| compound | system | method | remark | result |
|---|---|---|---|---|
| third transition state in the aqueous cleavage of the Si-O bond of SiF3-OSi(NH2)3 (a cluster model of silicon oxynitride) by HF | 3 further explicit waters, etchant at 1 mol/L, associative path; at this point: Si-F forms and H transfer | B3LYP-D4/C-PCM | - | Si–O(leaving group) distance 1.713 angstrom; imag. freq. (abs. value) 137 cm^-1; forming Si–F bond distance 2.290 angstrom; bond angle between the attacking and departing groups 86 degrees |
| Ga adatom on a free-standing 1H-WS2 monolayer with a V_S2 column vacancy (top and bottom S of the same column missing) | - | RPBE on r2SCAN+rVV10 geometries | not checked against measurements | penetration barrier through the sheet from the landing site 4.13 eV |